DFT results

Formula	Symmetry	System	Theory	Remark	Result
Sr₃VSb₃	No. 64	-	DFT (r2SCAN)	-	ρ 4.64 g cm⁻³; energy relative to the most stable decomposition products 81 meV per atom; cohesive energy of the solid 3.48 eV atom⁻¹
Hf₅MoN₆	No. 12	-	DFT (r2SCAN)	-	shear modulus 148 GPa; Young modulus 379 GPa
BaAgZnO₃	No. 14	-	DFT (r2SCAN)	-	ρ 6.12 g cm⁻³; energy relative to the most stable decomposition products 115 meV per atom; cohesive energy of the solid 3.99 eV atom⁻¹
Hg2Te	P3121	-	r²SCAN+rVV10	-	volume 30.3 A^3/atom
ScNi₃	No. 221	-	r²SCAN+rVV10	-	volume 12.2 A^3/atom
Bi₂Mg₈Te₅	No. 5	(100) face	r²SCAN+rVV10	-	surface energy γ 0.54 J/m²
MgSi2Se5	P-1	-	r²SCAN+rVV10	-	volume 25.1 A^3/atom
Ag₂ZnCoS₃	No. 194	-	r²SCAN+rVV10	-	maximum magnetic moment on an individual atom 2.05 μB; Js 0.00 T; spin polarization ratio at the Fermi energy (absolute value) 0.00 %; E(lowest non-FM order) − E(FM) -9 meV per magnetic atom
SiTe₄	No. 12	ISPIN = 1	r²SCAN+rVV10	-	ρ 5.40 g cm⁻³; cohesive energy of the solid 2.94 eV atom⁻¹; total DOS at the Fermi energy 0.209 per eV per atom
AuTaSe	No. 12	-	r²SCAN+rVV10	-	volume 19.1 A^3/atom
HfCrSn2	Pmmm	-	DFT (r2SCAN)	-	calculated electronic band gap 0.00 eV
Mn₂RhH₄Br	No. 115	-	r²SCAN+rVV10	-	ρ 4.31 g cm⁻³; energy relative to the most stable decomposition products 180 meV per atom; cohesive energy of the solid 3.13 eV atom⁻¹
BaIn2BiSb	R-3m	(01-15) surface	r²SCAN+rVV10	perhaps lowered by a distortion	surface energy γ 0.51 J/m²
RuB₃	No. 11	-	DFT (r2SCAN)	-	ρ 6.63 g cm⁻³; energy relative to the most stable decomposition products 49 meV per atom; cohesive energy of the solid 6.40 eV atom⁻¹; total DOS at the Fermi energy 0.16 per eV per atom
LiAsSe₂	No. 7	-	r²SCAN+rVV10	-	ρ 4.57 g cm⁻³; cohesive energy of the solid 3.16 eV atom⁻¹
MgReN₃	No. 4	-	hybrid DFT (HSE06)	-	calculated direct band gap 2.77 eV
LiZrON	No. 63	-	diffusion Monte Carlo on cohesion (with LDA's fixed nodes)	-	DMC cohesive energy 6.15 eV atom⁻¹
ErY3Cu4Ge4	P3m1	no spin	r²SCAN+rVV10	-	shear modulus 53.5 GPa; Young modulus 134 GPa
MoS2	P-6m2	-	HSE06 with spin-orbit coupling	-	Eg^dir − Eg (HSE06+SOC) 0.29 eV
SnIr2O7	P21/c	-	r²SCAN+rVV10	-	volume 11.3 A^3/atom
dimolybdenum carbide (Mo₂C)	No. 58	-	DFT (r2SCAN)	-	volume 12.4 A^3/atom
KBiMgIrO₆	No. 146	-	hybrid DFT (HSE06)	-	ΔEf -1.30 eV atom⁻¹
Mg3Te2S	P42/mmc	-	r²SCAN+rVV10	-	ΔEf -1.07 eV atom⁻¹
Co₂Ni₂PdAs	No. 63	(010) face	DFT (r2SCAN)	-	surface energy γ 0.88 J/m²